DFT results

| formula | system | functional | remark | ¹⁷O QCC (C_Q) [MHz] | η (EFG) |
|---|---|---|---|---|---|
| a-InGaZnO₄ at a low density of 5.24 g/cm³ | O atom (bonded to 2 In and 1 Zn; 2.08 Å from the defect) at an O vacancy holding one H (charge -1; as H on metal; the missing O was bonded to 1 In and 2 Zn; nearest metals In at 1.7 Å, Zn at 1.8 Å, Zn at 1.9 Å, Zn at 2.5 Å and Zn at 3.2 Å) | r²SCAN | such values missed their lab check; a learned potential made the glass; metals trap two of the electrons, and in HSE06 such forms are almost never as stable as charge +1 | 2.96 | 0.71 |